DFT results

crystal & space group & case & theory & remark & result \\
\hline
MgCo$_4$O$_5$ & #82 & - & DFT (PBEsol) & - & formation energy per atom -1.1 eV per atom \\
TaSi$_7$C$_8$ & #160 & - & DFT (PBE) & - & lattice parameter a 3.127 Å; c-axis lattice parameter 62.28 Å; calculated density 4.475 g cm⁻³; average nearest-neighbour interatomic distance 1.913 Å; minimum first-shell distance around C 1.892 Å; maximum first-shell C–neighbour separation r$_{max}$ 2.043 Å \\
KInSe$_2$ & #122 & -1% biaxial strain in the (001) plane & DFT (PBE) & - & directionally averaged hole effective mass (harmonic mean) 0.686 m_e; energy difference ΔE with respect to the unstrained lattice 0.670 meV per atom; average in-plane stress (tensile positive) -0.309 GPa \\
InGa$_5$SbAs$_5$ & #156 & - & vdW-DF & doubtful: it includes the strain energy of another functional's geometry & formation energy per atom -0.2 eV per atom \\
Pb$_3$GeSe$_4$ & - & free-standing 2D crystal & DFT (r2SCAN) & doubtful & E$_{vac}$ − E$_{CBM}$ 2.8 eV \\
Au10InBi & C2 & - & PET-OMat-S (machine-learned potential) & - & formation energy per atom 0.0 eV per atom \\
In2Ga2PSbAs2 & C2 & at 4 GPa & HSEsol & - & theoretical VBM–CBM gap 0.9 eV \\
TaGa3 & I4/mmm & at 6 GPa & DFT (PBE) & - & relative volume variation -4.117 % \\